With r2SCAN meta-GGA, we obtain for tetragonal Ta4CdRh11 (P4/mmm) (intermediate pair) a density of states within about 0.4 eV of the Fermi energy of 0.568 states/eV per atom.
With r2SCAN meta-GGA, we obtain for a (110) film of Ni2AgSi (about 8 Å thick (on the ordered crystal's own axes), with Cu for the outermost Ag) a density of states within about 0.2 eV of the Fermi energy of 0.428 states/eV per atom.
Calculations on tetragonal La2Zr2O5Te2 (I4/mmm) with DD-RSH-CAM+SOC yield a calculated width of the largest electronic gap close to EF of 1.989 eV and a calculated gap between the highest occupied and lowest unoccupied levels of 1.989 eV.
Calculations on the Bi_Te defect (next to 4 Cd) in trigonal Mg3Cd3Se4Te2 (P3m1) (substituted fraction x = 1/8) with HSE06 hybrid DFT yield a calculated width of the largest electronic gap close to EF of 0.525 eV and a calculated gap between the highest occupied and lowest unoccupied levels of 0.000 eV.
With PET-OMat-S (machine-learned potential), we obtain for a vanadium dopant on a tantalum site (next to 12 Co and 4 Ta) in tetragonal TiTa3Co8 (P-4m2) (substituted fraction x = 1/6) a substitution energy of 0.45 eV.
With BLYP, we obtain for tetragonal MoCo3Al2(101) surface (P4/mmm) (10.5 Å thin film) (remark: doubtful: it includes the strain energy of another functional's geometry) an E_surf of 2.20 J m-2.
Calculations on tetragonal Mg4AgGa5 (P4/mmm) with HSE06 hybrid DFT (remark: doubtful: it includes the strain energy of another functional's geometry) yield a formation enthalpy of -0.10 eV atom⁻¹.
With TM, we obtain for tetragonal Ta8VCr3Fe4 (P4/mmm) (remark: doubtful) a magnetic moment of 0.02 μB per atom.
With DFT (PBEsol), we obtain for monoclinic Mn4CuO8(100) surface (C2/m) (7.6 Å thin film) an E_surf of 1.23 J m-2.
With r2SCAN meta-GGA, we obtain for rhombohedral Hf2Ta5C7 (R-3m) a density of states within about 0.4 eV of the Fermi energy of 0.269 states/eV per atom.
Calculations on the Va_Au× defect (site 1 of 2) in hexagonal MgAu6In (P-6m2) (24 atoms per supercell, pure elements as reference) with HSE06 hybrid DFT (remark: doubtful: it includes the strain energy of another functional's geometry) yield an E_f of 0.51 eV.
With vdW-DF3-opt1, we obtain for cubic Zr2C(001) surface (4.7 Å thin film) an electron affinity χ of 3.71 eV.
With r2SCAN meta-GGA, we obtain for the C_S defect in B1 CdS (substituted fraction x = 1/16) (remark: doubtful) a net spin magnetization integrated over the cell of 2 μB and a largest atomic spin magnetic moment of 0.561 μB.
With HSE06 hybrid DFT, we obtain for rhombohedral Pt3Cu(11-20) surface (R-3m) (5.4 Å thin film) a calculated band gap of 0.00 eV.
With r2SCAN meta-GGA, we obtain for the Cs_K× defect in orthorhombic CsK2Br3 (Immm) (30 atoms per supercell, pure elements as reference) an E_f of -0.05 eV.
With DFT (PBEsol), we obtain for YAu8Al2 (C2/m) a density of states within about 0.4 eV of the Fermi energy of 0.292 states/eV per atom.
With DFT (PBEsol), we obtain for the (100) surface of Pd5Au2Sb (I4/mmm) (6.1 Å film) an E_surf of 1.49 J m-2.
Measurements on undoped Ga2O3 (α, corundum, R-3c) find a band gap of 5.1 eV. With B1WC, we obtain for the Ta_Ga defect in corundum-type Ga2O3 (substituted fraction x = 1/16) (remark: doubtful: the moment doesn't fit the electron count, so bands are partly filled on this k-mesh) a calculated width of the largest electronic gap close to EF of 3.861 eV, a calculated gap between the highest occupied and lowest unoccupied levels of 0.000 eV, a net spin magnetization integrated over the cell of 1.75 μB and a largest atomic spin magnetic moment of 1.184 μB.
With r2SCAN meta-GGA, we obtain for the P_Se defect (site 1 of 2) in tetragonal Y4AsSe3 (I4/mmm) (substituted fraction x = 1/12) a substitution energy of -0.02 eV.
Calculations on the Fe_Cu defect in 3R beta-CuCNS (R3m) (substituted fraction x = 1/8) with r2SCAN meta-GGA yield a substitution energy of 0.63 eV.
With r2SCAN+SOC, we obtain for tetragonal PtAuAgZn(110) surface (P4mm) (6.1 Å thin film) a density of states within about 0.2 eV of the Fermi energy of 0.388 states/eV per atom.
With HSE03, we obtain for rhombohedral Pt3Ni(11-20) surface (R-3m) (4.1 Å thin film) a calculated band gap of 0.00 eV.
Calculations on the La_Ba× defect in tetragonal BaLaO (P4/nmm) (24 atoms per supercell, pure elements as reference) with HSE06 hybrid DFT (remark: doubtful: it includes the strain energy of another functional's geometry) yield an E_f of 0.77 eV.
Calculations on hexagonal Mg2Sc3Ni3 (P6_3/mcm) with r2SCAN meta-GGA yield a lattice constant a of 7.688 Å and a c-axis lattice parameter of 5.383 Å.
With MS1, we obtain for the (110) surface of YSc8 (I4/mmm) (13.8 Å film) (remark: doubtful: it includes the strain energy of another functional's geometry) an E_surf of 1.20 J m-2.
With HSE06 hybrid DFT, we obtain for Zn substituting for Ir in D019 WIr3 (P63/mmc) (1 in 18) a substitution energy of 0.95 eV.
Calculations on the Va_Ti× defect (site 3 of 3) in tetragonal Ti5Co4Pd (P4/mmm) (40-atom supercell) with r2SCAN meta-GGA yield a density of states within about 0.4 eV of the Fermi energy of 0.730 states/eV per atom, a spin polarisation in the vicinity of the Fermi level of 38.25 % and a largest atomic spin magnetic moment of 1.274 μB.
Calculations on the Pt_Mg defect (site 2 of 2) in trigonal Mg2SiO4 (P-3m1) (doped with 6.25% platinum) with r2SCAN+D3(BJ) yield a net spin magnetization integrated over the cell of 2 μB and a largest atomic spin magnetic moment of 1.295 μB.
Calculations on W substituting for Ta (14-fold site) in Ta3Cu2 (I4/mmm) (16.7% W) with HSE06 hybrid DFT yield a density of states within about 0.4 eV of the Fermi energy of 0.396 states/eV per atom.
Calculations on In2GaAsSb2 (I-4m2) with DFT (PBEsol) yield a B0 of 49 GPa.
With GAM, we obtain for hexagonal RuIr(11-20) surface (P-6m2) (6.8 Å thin film) a WF of 4.46 eV.
With HSE06 hybrid DFT, we obtain for In substituting for Ga in Sc2ZnGa (P4/mmm) (1 in 8) a density of states within about 0.4 eV of the Fermi energy of 0.465 states/eV per atom.